First-principles data

## W at the Σ3 (112)[1-10] symmetric tilt grain boundary in fcc Ir, substituting on the most compressed Ir site, one solute atom per 0.72 nm²
r²SCAN results
remark: this method missed its lab check
segregation energy from a substitutional site in bulk Ir (negative if bound): 0.10 eV